Calculated properties

Crystal  Space group  System  Method  Remark  Residual resistivity [μΩ cm]  Residual resistivity per defect concentration [μΩ cm per % of sites]
TiSi<sub>2</sub>  Fddd  randomly distributed C interstitials, 11.9 defects per 100 lattice sites, static lattice, directionally averaged  LDA + Kubo-Greenwood on PBEsol geometries  not checked against measurements; a cell changed shape, which a film might not allow  207  17